Calculated properties

According to DFT-r2SCAN, tetragonal Ba-La-Mg-Rh compound BaLaMg$_{2}$Rh in P4/mmm, No. 123 has a shear modulus of 21.7 GPa, a modulus of elasticity of 55.2 GPa, a Poisson's ratio σ of 0.27, a calculated density of 4.66 g/cc, an inverse volume compressibility of 37.7 GPa and a Ranganathan–Ostoja-Starzewski anisotropy index of 1.7.